Crystal; Symmetry; Case; Functional; Dissociative adsorption barrier of gas-phase N₂ (MLIP, on MLIP-relaxed structures) [eV]; Energy barrier for N₂(ads) dissociation from a machine learning force field (MLFF), with structures optimised by the same model [eV]
DyCo3B2; P6/mmm; (10-11) surface; PET-MAD (on structures that it relaxed, not DFT); 0.00; 0.85
IrLaSi; I4₁md; (112) surface plane; PET-MAD (on structures that it relaxed, not DFT); 0.31; 1.10